DFT (PBEsol) gives the (112̄0) surface plane of V₄AgGaC₂ (P6̄m2, hexagonal) (slab thickness = 7.2 Å) a workfunction of 3.84 eV.
HSE06 hybrid DFT gives the (101̄0) surface plane of Y₃PdZn₃Ge₂ (P6̄2m, hexagonal) (slab thickness = 17.8 Å) (remark: doubtful: it includes the strain energy of another functional's geometry) a surface energy σ of 1.42 J/m2.